First-principles data

| Compound | Space group | System | Method | Remark | Conduction-band effective mass [m_e] |
|---|---|---|---|---|---|
| ordered Hg<sub>0.25</sub>Mg<sub>0.75</sub>S | Pm | at p = 4.5 GPa | PBE | - | 0.23 |
| Hf<sub>2</sub>GeSiO<sub>8</sub> | I-4 | -1.2% biaxial strain parallel to (110) | PBEsol | doubtful | 1.28 |
| ordered Ga<sub>0.5</sub>Al<sub>0.5</sub>P | P-4m2 | -2.4% biaxial strain parallel to (100) | RPBE+D3 | - | 0.34 |
| Sn<sub>2</sub>ZrTiO<sub>6</sub> | Pmm2 | +1% [001] uniaxial strain | LDA | - | 0.34 |